{"formula": "Ba2Ca", "sg": "I4/mmm, no. 139", "xc": "DFT (r2SCAN)", "calculated band gap [eV]": 0.0}
{"formula": "V5O12", "sg": "C2, no. 5", "xc": "hybrid DFT (HSE06)", "calculated band gap [eV]": 2.0}
{"formula": "Ca3Rh3Ge8", "sg": "C2/m, no. 12", "xc": "DFT (r2SCAN)", "calculated band gap [eV]": 0.0}
{"formula": "Ce3Pr5N8", "sg": "R-3m", "xc": "DFT (r2SCAN)", "remark": "4f levels left out", "calculated band gap [eV]": 0.0}